Computed values

Within HSE06 on r2SCAN geometries, an O atom (bonded to 1 In, 1 Ga and 2 Zn; 3.53 Å from the defect) at an O vacancy holding one H (charge +1; as H on metal; the missing O was bonded to 1 In, 1 Ga and 1 Zn; nearest metals Ga at 2.0 Å, Zn at 2.0 Å, In at 2.5 Å, Zn at 3.2 Å and In at 3.4 Å) in InGaZnO4 (amorphous) (remark: such values missed their lab check; a learned potential made the glass) is found to have an oxygen-17 quadrupolar coupling C_Q of -2.33 MHz.